Formula & System & Functional & Remark & Binding energy (positive if bound) relative to 2 free H atoms (charge +2 before and after) [eV] & Binding energy (positive if bound) relative to 2 free H atoms (Fermi level at mid-gap of amorphous HfO2) [eV] \\
\hline
complex of one oxygen vacancy and 2 hydrogen atoms near the a-HfO$_{2}$/a-SiO$_{2}$ interface & a-HfO$_{2}$ side of interface 1, d = 5.5 Å & DFT-r2SCAN & one site in one model; a lower structure may be missing; not checked against measurements & 5.71 & 5.71 \\